Crystal & Symmetry & Case & Functional & Remark & Result \\
\hline
Ge(100)-(2×1), with one OH and one H on each dimer, and every OH on the same side of the row & - & C atom (in C2H5Zn; bonded to 2 H, C and Zn) of the adsorbed product of the step O-H* + ZnEt2 → O-ZnEt* + C2H6, coverage 0.78 per nm² & r2SCAN on r2SCAN+rVV10 geometries & the product may have lower forms & Bader charge of C (ground state) -0.26 e; Bader charge of C (with the core hole, counting its charge) -1.14 e; adsorbate's gain of Bader electrons with the core hole (which overstates the charge transfer) 0.18 \\
hydroxylated (0001) slab of wurtzite ZnO (bridging OH: 5.6 nm⁻²) & - & C atom (bonded to O and 2 C) of intact adsorbed acetylacetone (enol), surface coverage 0.92 nm⁻² & r2SCAN on r2SCAN+rVV10 geometries & the slab has an unscreened polarization field; at best metastable, as a reacted form is lower; a bond of the surface opens; less sure, as electrons probably drifted into a level that the hole pulls down & Bader charge of C (with the core hole, counting its charge) -0.40 e; adsorbate's gain of Bader electrons with the core hole (which overstates the charge transfer) 0.37 \\
β-Si$_3$N$_4$ (0001) covered by 6.0 F and 6.0 NH per square nanometre & - & C atom (in C11H13Hf; bonded to 3 H and Hf) of reacted HfCp2Me2 (split into C11H13FHf (with F from the slab, with no bond to the surface) and CH3 (on Si)), surface coverage 0.67 nm⁻² & r2SCAN on r2SCAN+rVV10 geometries & other products may be lower & Bader charge of C (ground state) -0.41 e; Bader charge of C (with the core hole, counting its charge) -1.24 e; adsorbate's gain of Bader electrons with the core hole (which overstates the charge transfer) 0.08 \\
4H-SiC & P63mc & Ti on Si's site next to interstitial H, 4H polytype, charge +1, on the Si site with 4 C at 1.88 to 1.89 Å, atom: C with 1 H at 1.08 Å and 3 Si at 1.87 Å, 1.1 Å from the defect & r²SCAN & - & Bader charge of C (ground state) -1.93 e; change in the Bader charge of C (from the perfect crystal) 0.80 e \\
anatase TiO$_2$(001) hydroxylated to 4.7 terminal OH groups/nm² & - & C atom (in C7H20NSi, which has no bond to the surface; bonded to 3 H and Si; C-Si 1.87 Å) of reacted SiMe3(NEt2) (turned into C7H20NSi (with H from the slab, with no bond to the surface)), surface coverage 0.78 nm⁻² & r2SCAN on r2SCAN+rVV10 geometries & the real surface's full reconstruction is left out; other products may be lower & Bader charge of C (ground state) -0.75 e; Bader charge of C (with the core hole, counting its charge) -1.41 e; adsorbate's gain of Bader electrons with the core hole (which overstates the charge transfer) 0.06 \\
α-cristobalite SiO2(101) with 4.9 single silanols per nm² & - & C atom (in a molecule with no bond to the surface; bonded to H, 2 C and Ir; C-C 1.43 Å, C-Ir 2.27 Å; one of 4 alike) of intact adsorbed (1,5-cyclooctadiene)(ethylcyclopentadienyl)iridium, coverage 0.61 per nm² & r2SCAN on r2SCAN+rVV10 geometries & - & Bader charge of C (ground state) -0.16 e; Bader charge of C (with the core hole, counting its charge) -1.24 e; adsorbate's gain of Bader electrons with the core hole (which overstates the charge transfer) 0.07; range of the initial-state C 1s shifts over the like atoms (highest less lowest) 0.16 eV \\
Si(100)-(2×1), with one OH and one H on each dimer, and every OH on the same side of the row & - & C atom (in a molecule with no bond to the surface; bonded to 3 H and N; one of 2 alike) of intact adsorbed 1,3-dimethylimidazol-2-ylidene, coverage 0.85 per nm² & r2SCAN on r2SCAN+rVV10 geometries & the surface is metastable, as it has a lower form; at best metastable, as a reacted form is lower & Bader charge of C (ground state) 0.33 e; Bader charge of C (with the core hole, counting its charge) -0.76 e; adsorbate's gain of Bader electrons with the core hole (which overstates the charge transfer) 0.07; range of the initial-state C 1s shifts over the like atoms (highest less lowest) 0.19 eV \\
bare Co(0001) & - & C atom (in CH3; bonded to 3 H, and to 3 Co of the surface) of the adsorbed product of the step OMe* → O* + CH3* (earlier: OMe is adsorbed alone), coverage 1.19 per nm² & r2SCAN on r2SCAN+rVV10 geometries & the product may have lower forms & Bader charge of C (ground state) -0.48 e; Bader charge of C (with the core hole, counting its charge) -1.23 e; adsorbate's gain of Bader electrons with the core hole (which overstates the charge transfer) 0.66 \\
clean (10-10)-oriented GaN surface & - & C atom (in CH3; bonded to 3 H, and to Ga of the surface) of reacted AlMe2Cl (split into CH3AlCl (on Ga and N) and CH3 (on Ga)), surface coverage 1.01 nm⁻² & r2SCAN on r2SCAN+rVV10 geometries & other products may be lower & Bader charge of C (ground state) -0.42 e; Bader charge of C (with the core hole, counting its charge) -1.24 e; adsorbate's gain of Bader electrons with the core hole (which overstates the charge transfer) 0.38 \\
hydroxylated β-Ga2O3(010), with 5.8 terminal OH and 5.8 bridging OH per nm² & - & C atom (in CH3O3S; bonded to 3 H and S) of the adsorbed product of the step OH* + MeSO3H → O3SMe* + H2O, coverage 0.73 per nm² & r2SCAN on r2SCAN+rVV10 geometries & the product may have lower forms & Bader charge of C (ground state) -0.14 e; Bader charge of C (with the core hole, counting its charge) -1.19 e; adsorbate's gain of Bader electrons with the core hole (which overstates the charge transfer) 0.12 \\
Cl/Si$_{0.5}$Ge$_{0.5}$(100)-(2×1) with two Cl per dimer, one on each atom & - & C atom (in CH3; bonded to 3 H, and to Si of the surface) of reacted AlMe2Cl (split into CH3AlCl2 (with Cl from the slab, on Cl) and CH3 (on Si)), surface coverage 0.82 nm⁻² & r2SCAN on r2SCAN+rVV10 geometries & one random arrangement of the alloy; other products may be lower & Bader charge of C (ground state) -0.80 e; Bader charge of C (with the core hole, counting its charge) -1.45 e; adsorbate's gain of Bader electrons with the core hole (which overstates the charge transfer) 0.31 \\